First-principles data

With r²SCAN, we obtain for Ir4Ni3V2 (C2/m, monoclinic) a N(EF) with SOC of 0.97 per eV per atom and an E_coh (SOC) of 5.72 eV per atom.
Calculations on V2RuTe6 (C2/c, monoclinic) with r2SCAN+rVV10 yield a N(EF) with SOC of 0.29 per eV per atom.
With r²SCAN, we obtain for Fe3W3C (Fd-3m, cubic) a N(EF) with SOC of 0.69 per eV per atom and an E_coh (SOC) of 6.27 eV per atom.
With r²SCAN, we obtain for Al4IrRhLa2 (Amm2, orthorhombic) a N(EF) with SOC of 0.60 per eV per atom and an E_coh (SOC) of 5.07 eV per atom.
With r²SCAN, we obtain for WVTa6 (Cmmm, orthorhombic) a N(EF) with SOC of 1.02 per eV per atom and an E_coh (SOC) of 7.17 eV per atom.
Calculations on MnW2Ti2 (I4/mmm, tetragonal) with r²SCAN yield a N(EF) with SOC of 0.99 per eV per atom and an E_coh (SOC) of 5.59 eV per atom.
With r2SCAN+rVV10, we obtain for TlAg2AsSe4 (I222) a N(EF) with SOC of 0.02 per eV per atom.
Calculations on Ga3PtSc2YGe2 (Amm2, orthorhombic) with r²SCAN yield a N(EF) with SOC of 0.44 per eV per atom.
Calculations on Sn4Mg3ScSr2 (P-4m2, tetragonal) with r²SCAN yield a N(EF) with SOC of 0.30 per eV per atom.
With r²SCAN, we obtain for Pt2IrLa3 (C2/m, monoclinic) a N(EF) with SOC of 0.58 per eV per atom and an E_coh (SOC) of 5.78 eV per atom.
Calculations on AgGe2Te4 (P-42m, tetragonal) with r2SCAN+rVV10 yield a N(EF) with SOC of 0.44 per eV per atom.
With r²SCAN, we obtain for Pt5Ni2Ge (Pbam, orthorhombic) a N(EF) with SOC of 0.46 per eV per atom.